Calculated properties

- amorphous In2O3 with an amorphous HfO2 overlayer, O vacancy (charge +2; 1.3 Å into the amorphous In2O3 from the interface; nearest its centre are In at 2.1 Å, O at 2.1 Å and O at 2.3 Å) in a stack: PBEsol on HSE06 geometries (remark: atoms' shifts narrowly missed their lab check; one small model of the interface; includes a wider rearrangement of the stack) initial-state O 1s binding-energy shift caused by the defect (one atom 3.2 Å from the defect's centre) 0.26 eV, initial-state In 3d binding-energy shift caused by the defect (one atom 3.3 Å from the defect's centre) 0.17 eV, initial-state In 3d binding-energy shift caused by the defect (one atom 3.6 Å from the defect's centre) 0.41 eV, initial-state O 1s binding-energy shift caused by the defect (one atom 3.7 Å from the defect's centre) 0.16 eV
- GeO2 film on the Ge(001) substrate, interstitial H (charge 0; spin moment 1 μB; 3.7 Å into the amorphous GeO2 from the interface; nearest its centre are H at 0.0 Å, O at 1.0 Å and O at 1.8 Å) in a stack: PBEsol on HSE06 geometries (remark: atoms' shifts narrowly missed their lab check; one small model of the interface; the H stays a proton, with its electrons on the stack's own atoms) initial-state O 1s binding-energy shift caused by the defect (one atom 3.6 Å from the defect's centre, the lower in value of 2 sorts there) -0.16 eV, initial-state O 1s binding-energy shift caused by the defect (one atom 3.6 Å from the defect's centre, the higher in value of 2 sorts there) 0.06 eV, initial-state O 1s binding-energy shift caused by the defect (one atom 3.9 Å from the defect's centre) -0.31 eV